Computed values

When a Ti atom (bonded to 4 F, and to O of the surface) of intact adsorbed TiF4 on O(2×2)/Ru(0001) surface with hcp-site O at 1/4 ML coverage (coverage 0.99 per nm²) is calculated with RPBE ΔSCF on r2SCAN+rVV10 geometries (remark: not checked against measurements; a bond of the surface opens; less sure for a transition metal in a compound), the XPS chemical shift of Ti 2p3/2 vs. Ti bonded to 4 F in TiF4(g) (adsorbate-free surface work function added) is -5.46 eV.

When a surface Ti atom (bonded to 5 N, and to O and Al of the adsorbate; 0.1 Å below the adsorbate-free surface's top heavy atom) beside the adsorbed product of the step AlMe2(OiPr) → AlMe(OiPr)* + Me* on clean TiN(100) (coverage 0.86 per nm²) is calculated with PBEsol ΔSCF on r2SCAN+rVV10 geometries (remark: its lab check passed, but had no case like this; the program warned about the relaxation's electronic state; the product may have lower forms), the ΔBE(Ti 2p3/2) vs. the substrate peak is -0.24 eV.

When a surface Ti atom (bonded to 5 O, and to O of the adsorbate; 1.2 Å below the adsorbate-free surface's top heavy atom; one of 2 alike) beside reacted acetylacetone (enol) (split into C5H7O2 (on Ti) and H (on O)) on clean rutile TiO2(110) (coverage 0.87 per nm²) is calculated with PBEsol ΔSCF on r2SCAN+rVV10 geometries (remark: other products may be lower; less sure, as electrons probably drifted into a level that the hole pulls down; less sure for a transition metal in a compound), the ΔBE(Ti 2p3/2) vs. the substrate peak is 0.17 eV.

We ran PBEsol ΔSCF on r2SCAN+rVV10 geometries on a Ti atom (in C9H21O3Ti; bonded to 3 O, and to 3 O of the surface) of the adsorbed product of the step O-H* + Ti(OiPr)4 → O-Ti(OiPr)3* + iPrOH on hydroxylated monoclinic HfO2(-111), with 2.3 terminal OH, 2.3 bridging OH and 2.3 H2O per nm² (coverage 0.76 per nm²) (remark: not checked against measurements; the product may have lower forms; less sure for a transition metal in a compound) and found that its core-level Ti 2p3/2 binding-energy shift (relative to Ti bonded to 4 O in gaseous Ti(OiPr)4) is -0.05 eV.